Compound, Case, Functional, Remark, Result
clean Ru(0001) surface, "reaction [C7H7N]H* + Hf(NMe2)4 → [C7H7N]Hf(NMe2)3* + HNMe2 (Hf(NMe2)4 = tetrakis(dimethylamido)hafnium) at a full inhibitor layer of p-toluidine (bound by toluidine → C7H8N* + ½ H2; 1.9 per nm²), 1.57 nm² cell, gas at 10 Pa", transition-state theory on optB88-vdW//r2SCAN+rVV10, not checked against measurements; with estimated vibrations, Arrhenius activation energy of the reaction from the adsorbed state (250 °C) 0.76 eV; log10 of the rate constant of the reaction from the adsorbed state in s⁻¹ (250 °C) 1.3; log10 of the reverse rate constant in s⁻¹ (250 °C) 7.7; log10 of the reaction probability per collision (250 °C) -9.2
clean W(110) surface, "reaction HfCp2Cl2 → C10H9Cl2Hf* + H* (by C-H scission; HfCp2Cl2 = dichlorobis(cyclopentadienyl)hafnium) at a full inhibitor layer of butanethiol (bound by BuSH → C4H9S* + ½ H2; 6.1 per nm²), 1.48 nm² cell, gas at 10 Pa", transition-state theory on optB88-vdW//r2SCAN+rVV10, "not checked against measurements; from a constrained structure, not a true saddle; the inhibitors move aside, over an unknown barrier; with estimated vibrations", log10 of the rate constant of the reaction from the adsorbed state in s⁻¹ (250 °C) -57.0